- NbAlBaO₅ [C2/c], Nb_Al: DD-RSH-CAM (remark: further charges may be stable) (+/2+) thermodynamic transition level above the valence band edge 4.62 eV, (+/2+) thermodynamic transition level below the conduction band edge 1.26 eV
- Al₂Mg₂Se₅ [P-3m1], Alᵢ: DFT-HSE06 (+/3+) thermodynamic transition level above the valence band edge 1.07 eV, (+/3+) thermodynamic transition level below the conduction band edge 1.06 eV